Simulation summary

r2SCAN+rVV10 gives Ba2CdZnS4 (Cm) a net spin moment of 0.00 μB per atom.

DFT (r2SCAN) gives trigonal Li₃AuN₄ (P3̄m1, no. 164) a V/N of 10.9 Å^3/atom.

r2SCAN with independent particles and HSE06's gap gives monoclinic Sn₂OF₂ (C2/m, no. 12) an ion-clamped dielectric constant within the independent-particle approximation (IPA) of 4.17, an Abbe number Vd of 12.6, a difference in optical absorption threshold between polarizations of 0.40 eV and an absorption coefficient at 589 nm of 0.00 per μm.

DFT (r2SCAN) gives orthorhombic Pt₂AlP (Pmn2₁, no. 31) a ρ_calc of 12.07 g cm⁻³ and a Fermi-level density of states of 0.253 per eV per atom.